DFT results

[HSE06] zircon (ZrSiO4), O vacancy, charge -1, spin 1/2, about Cs symmetry, nucleus: O with 1 Si at 1.61 Å and 2 Zr at 2.21 to 2.26 Å, 2.26 Å from the atom with the most spin: isotropic ¹⁷O hyperfine coupling a = 4.22 MHz, axial ¹⁷O hyperfine coupling b (A∥ = a + 2b) = -1.09 MHz, net spin on the atom (in its Voronoi cell) = 0.024 electrons, net s spin on the atom (in its PAW sphere) = -0.001 electrons